* K2Se5 in P212121: DD-RSH-CAM with spin-orbit coupling calculated DD-RSH-CAM direct–fundamental gap difference Eg,dir − Eg 0.03 eV
* V3O7(OH) in P21/m: DD-RSH-CAM calculated DD-RSH-CAM direct–fundamental gap difference Eg,dir − Eg 0.21 eV
* Ga2Si4O11 in P1, #1: DD-RSH-CAM with spin-orbit coupling calculated DD-RSH-CAM direct–fundamental gap difference Eg,dir − Eg 0.12 eV
* Pb2WO5 in C2/m, #12: DD-RSH-CAM with spin-orbit coupling calculated DD-RSH-CAM direct–fundamental gap difference Eg,dir − Eg 0.39 eV